DFT results

1. scandium bismuth selenide Sc4BiSe3 (#69): DFT (PBEsol) volume 21.4 Å³/atom
2. silicon monotelluride (SiTe) (#36), started as P21: BEEF-vdW shear modulus (Hill average) 12.85 GPa, Young's modulus (Hill average) 31.03 GPa, energy relative to the Cmc21 structure -0.030 meV/atom, Poisson's ratio (Hill average) 0.207
3. niobium molybdenum selenide Nb2MoSe6 (#12): r2SCAN+D3(BJ) lattice constant a 16.33 Å, lattice constant b 3.441 Å, lattice constant c 7.490 Å, density 6.386 g/cm³, mean distance to the nearest neighbour 2.534 Å, β of the conventional cell 110.9 °
4. C5Si3W2 (#44), -1.5% uniaxial strain along [010]: DFT (PBEsol) volume 11.3 Å³/atom
5. lutetium iron carbide LuFeC2 (#129): PBEsol+SOC (remark: doubtful: the result may owe much to the strain of another method's geometry) density of states within about 0.2 eV of the Fermi level 0.560 states/eV per atom, largest spin moment on one atom 1.592 μB
6. PSi5, sheet: DFT (PBEsol) (remark: doubtful) work function 4.24 eV
7. LaPd6Pb intermetallic (#123): OFR2 volume 17.3 Å³/atom
8. Co3CuNi4 intermetallic (#8): DFT (PBEsol) density 9.390 g/cm³, mean distance to the nearest neighbour 2.426 Å, lattice constant a 16.13 Å, lattice constant b 2.442 Å, lattice constant c 4.288 Å, β of the conventional cell 95.55 °
9. Ag5Cl4F (#139), +1.2% biaxial strain in the (001) plane: DFT (PBEsol) volume 20.6 Å³/atom
10. AuO6SbSr2 (#12), on the lattice of Sr2AuBiO6: DFT (PBEsol) transverse speed of sound in a polycrystal 2.362 km/s, elastic Debye temperature 319.0 K
11. Sc2InSe (R3m): r2SCAN+rVV10 density of states within about 0.2 eV of the Fermi level 0.614 states/eV per atom, mean Fermi velocity 3.527 10⁵ m/s
12. Cs2CaMgAg2S4 (C222): DFT (PBEsol) hole mass (harmonic mean over directions) 0.705 m_e, median energy of the optical transitions 5.522 eV
13. Fe2Al3Ga (C2): PET-OMat-S (machine-learned potential) energy of formation -0.25 eV/atom
14. C2H6Hg (#14): HSE06+D3(BJ) calculated smallest direct gap 5.188 eV
15. defect chalcopyrite mercury gallium selenide (#82), +3% uniaxial strain along [001]: PET-OMat-S (machine-learned potential) energy relative to the unstrained cell 2.274 meV/atom, uniaxial stress, positive in tension 0.931 GPa
16. scandium gallium aluminum oxide ScGaAl2O6 (#164), +1.5% uniaxial strain along [0001]: PET-OMat-S (machine-learned potential) volume 10.3 Å³/atom
17. CdSSe5Zn5 (#156), -1.6% uniaxial strain along [11-20]: DFT (PBEsol) volume 22.7 Å³/atom
18. SbSc4SeTe2 (#139): MACE-MPA-0 (machine-learned potential) energy of formation -1.19 eV/atom
19. lead tin sulfide PbSnS2 (#38): rVV10 calculated band gap 0.69 eV; vs experiment: PbSnS2 (Pnma): optical gap 1.05 eV
20. cadmium cobalt selenide CdCoSe2 (#115): r2SCAN+SOC (remark: not the ground state) largest spin moment on one atom 2.495 μB, largest orbital moment on one atom, in size 0.100 μB
21. SnPd4In intermetallic (#65): vdW-DF-cx density of states within about 0.2 eV of the Fermi level 0.396 states/eV per atom
22. MgRh6Pt intermetallic (#12): r2SCAN meta-GGA (remark: doubtful: it includes the strain energy of another functional's geometry) energy of formation -0.13 eV/atom
23. lanthanum silver sulfide La5AgS8 (#82): r2SCAN meta-GGA energy of formation -2.26 eV/atom
24. F6Ge4S (#146): r2SCAN+rVV10 mean electron mass 0.87 m_e